DFT results

alpha-cristobalite SiO2 (101) surface carrying 4.9 × 10¹⁴ single silanols/cm², band of the free N-H stretch of hydrogen-bonded NH2 bonded to Mo (one mode per cell) at the reacting site after the step O-MoOCl3* + NH3 → O-MoOCl2(NH2)* + HCl (earlier: MoOCl4 binds at O-H and loses Cl as HCl), A_cell = 1.6 nm² by PBEsol (remark: the product may have lower forms) => average length of the bonds undergoing the stretching vibration 1.025 angstrom